{"compound": "Se2 Te1 Y2", "space_group": "Immm, orthorhombic", "method": "DFT-r2SCAN", "largest principal value of the r2SCAN BTE lattice thermal conductivity tensor at room temperature [W/m·K]": 6.22}
{"compound": "SnSiTe3", "space_group": "P21/c", "system": "temperature: 300", "method": "r2SCAN+rVV10", "largest principal value of the r2SCAN BTE lattice thermal conductivity tensor at room temperature [W/m·K]": 0.63, "isotope-pure κph at room temperature, averaged over directions (BTE, r2SCAN) [W/m·K]": 0.42, "four-phonon (4ph) share of scattering among the phonons responsible for heat transport at room temperature from the Peierls–Boltzmann equation in r2SCAN [%]": 19.0, "thermal-conductivity-weighted median phonon mean free path at room temperature from r2SCAN BTE calculations [nm]": 3.5, "phononic thermal conductivity κph parallel to the crystallographic a axis at room temperature from the BTE at the r2SCAN level [W/m·K]": 0.27, "lattice contribution to the thermal conductivity along b at room temperature (Boltzmann transport, r2SCAN meta-GGA) [W/m·K]": 0.32}